Computed values

* Nb5Pb in Cmmm: OFR2 mean density of states in a window of roughly ±0.2 eV centred on EF 0.849 states/eV per atom
* Ca₃LaRh₄Sn₈ in Cm, no. 8, pressure: 1 GPa: DFT-PBEsol mean density of states in a window of roughly ±0.4 eV centred on EF 0.404 states/eV per atom
* VPt₂S₂Se₄ in P3̄m1, no. 164, ferromagnetic (0001) sheets with alternating magnetization: TM mean density of states in a window of roughly ±0.4 eV centred on EF 0.448 states/eV per atom, maximum site-projected spin moment 1.481 μB
* Al₅SiS₄ in I4/m, no. 87: DFT-PBEsol density 2.876 g cm⁻³, mean distance to the closest neighbouring atom 2.507 Å, a-axis length 8.127 Å, cell length c 5.091 Å, mean distance d_avg of the 6 nearest atoms from the Al site 2.563 Å